zirconium(IV) selenide (ZrSe₂) (space group P4₂/nmc, no. 137) was studied in DFT (PBE), where its volume per atom equals 24.4 Å3/atom.

Within DFT (PBEsol), RhCo (space group R-3m) is found to have a volume per atom of 12.2 Å3/atom.

Within RPBE, WRuN2 (space group Pmm2) is found to have a volume per atom of 11.0 Å3/atom.

Within DFT (PBE), B2 ruthenium monosilicide is found to have a volume per atom of 12.7 Å3/atom.